[r2SCAN+rVV10 shifted to the HSE06 gap] Cl6GdIn in C2: photon energy at which the direct absorption coefficient reaches 1 μm⁻¹ = 5.02 eV, calculated absorption edge offset above Eg = 0.12 eV, photon energy at which the direct absorption coefficient reaches 10 μm⁻¹ = 5.27 eV, α at 589 nm (direct transitions only) = 0.00 per μm, limiting efficiency of a 0.5-micrometre-thick solar cell based on the direct absorption spectrum = 0.0 %
[r2SCAN meta-GGA] Au6PdZn in I4/mmm: lightness in the CIE L*a*b* color space = 80, CIELAB red-green coordinate a* = 1, CIELAB yellow-blue coordinate b* = 7, CIE 1976 a,b chroma = 7
[r2SCAN meta-GGA] ScZnZr4 in C2/c: lightness in the CIE L*a*b* color space = 81, CIELAB red-green coordinate a* = 1, CIELAB yellow-blue coordinate b* = 3, CIE 1976 a,b chroma = 3
[r2SCAN meta-GGA] Ge2RhSc2 in C2/m: formation enthalpy = -0.97 eV/atom
[r2SCAN meta-GGA] Al2LaPt2 in I4/mmm: worst-axis resistivity scaling figure of merit ρ0 × λ = 21.0 ×10⁻¹⁶ Ω m²
[r2SCAN+rVV10] Br6LaPuRb in P-31c: splitting between the top valence band and the next same-spin band = 0.00 eV
[r2SCAN meta-GGA] BaFeGa2Zn in P4/mmm: average volume per atom = 21.6 Å³/atom
[r2SCAN shifted to the HSE06 gap] Bi2O6PdZr in C2: n (E ∥ b, λ = 589 nm) = 2.56, principal refractive index at 589 nm (axis inclined 11° to c) = 2.62, refractive index n at 31° from [100] (λ = 589 nm) = 2.65
[HSE06 hybrid DFT] AgBr6KMn in P312: max. abs. magnetic moment per Mn atom (within atomic spheres) = 4.47 μB, max. abs. magnetic moment per Ag atom (within atomic spheres) = 0.45 μB, max. abs. magnetic moment per Br atom (within atomic spheres) = 0.17 μB
[r2SCAN shifted to the HSE06 gap] Ca4RuO6 in R-3c: calculated absorption edge offset above Eg = 0.21 eV, photon energy at which the direct absorption coefficient reaches 10 μm⁻¹ = 3.07 eV, α at 589 nm (direct transitions only) = 0.86 per μm, limiting efficiency of a 0.5-micrometre-thick solar cell based on the direct absorption spectrum = 13.3 %
[r2SCAN meta-GGA] Co2FeHf8 in C2/m: DOS(EF) = 0.61 per eV per atom
[r2SCAN+rVV10] HKSe3 in P-1: me* along [1−11] = 0.16 m0, effective mass of electrons at an angle of 18° to [1−1−1] = 1.0 m0, effective mass of electrons at an angle of 8° to [110] = 7.8 m0
[r2SCAN meta-GGA] Ag3Bi in Pmmn (remark: metallic, and in good metals electrons carry most of the heat): Pugh ratio (K/G) = 4.69, speed of sound (longitudinal) = 3.00 km s⁻¹, transverse sound velocity = 1.22 km s⁻¹, Debye sound velocity vD = 1.38 km s⁻¹, Debye temp. = 150 K, amorphous limit of the lattice thermal conductivity = 0.40 W/m-K
[r2SCAN meta-GGA] Nb4Rh in R-3m: optical absorption per unit volume of a small spherical particle in water between 400 and 700 nm = 11 μm²/μm³, optical absorption per unit volume of a small spherical particle in water between 700 and 1350 nm = 2.5 μm²/μm³
[r2SCAN meta-GGA] C2ZnZr3 in P63/mmc: shear modulus = 69.0 GPa, Young's modulus = 177 GPa, Poisson's coefficient ν = 0.28, ρ = 6.36 g/cm³, bulk modulus (K) = 133 GPa, AU = 0.93
[r2SCAN meta-GGA] Ag3Mg2Zn3 in Pmmm: Ag 4d PDOS at EF (states/eV/Ag atom) = 0.029, Zn 3d PDOS at EF (states/eV/Zn atom) = 0.004
[r2SCAN meta-GGA] TaNi4Ag in F-43m: reflectivity at 450 nm = 55 %, reflectivity at 550 nm = 53 %, reflectivity at 633 nm = 63 %, reflectivity at 650 nm = 64 %
[r2SCAN+rVV10] C6H6O2S in P21/c: incompressibility = 14 GPa
[r2SCAN meta-GGA] CsH4LiN2O6S2 in P-1: mean Bader basin volume V_Bader of Cs = 37.1 Å3, mean Bader basin volume V_Bader of Li = 3.1 Å3, mean Bader basin volume V_Bader of N = 15.7 Å3, mean Bader basin volume V_Bader of H = 3.1 Å3, mean Bader basin volume V_Bader of S = 3.9 Å3, mean Bader basin volume V_Bader of O = 18.3 Å3
[r2SCAN meta-GGA] B6Ge2O16Ra3 in P-1: average volume per atom = 12.4 Å³/atom
[r2SCAN+rVV10] C28H24CoN18 in P-1: second-order elastic constant C44 = 8.5 GPa, second-order elastic constant C55 = 6.2 GPa, second-order elastic constant C66 = 9.8 GPa, second-order elastic constant C14 = 1.8 GPa, second-order elastic constant C15 = -1.8 GPa, second-order elastic constant C16 = -2.2 GPa
[r2SCAN meta-GGA] Sc3Fe2Ge4 in P-1: Ge 4p orbital occupancy per atom = 3.2, barycentre of the filled part of the Ge 4p band referenced to the Fermi energy = -3.25 eV
[r2SCAN+rVV10] Ba2S5SbTl in Cmc21, Sb-121 Moessbauer spectrometry: Sb Mössbauer shift δ (w.r.t. InSb) = -7.63 mm/s, Sb quadrupole coupling constant = 7.82 mm/s, Vzz at the Sb nucleus = -17.8 ×10²¹ V/m², Sb-site field-gradient asymmetry parameter = 0.01
[r2SCAN meta-GGA] AlAu2Sn2 in Cmc21: Au–Al nearest-neighbor distance = 2.62 Å, Au–Sn nearest-neighbor distance = 2.76 Å